Simulation summary

| Crystal | Symmetry | Functional | Result |
|---|---|---|---|
| Ti2Fe2Rh2GaAl | P-4m2, No. 115 | r²SCAN | volume 13.0 Å³ per atom |
| Sr3Pd3Al8 | Immm | r²SCAN | shear modulus 37.5 GPa; Young's modulus 89.7 GPa; Poisson ratio 0.20; density 4.42 g/cm³; hydrostatic bulk modulus 39.8 GPa; universal anisotropy index 1.7 |